## Mg4Pt15In (space group P4/mmm, tetragonal)
r2SCAN meta-GGA results
N(EF): 0.89 per eV per atom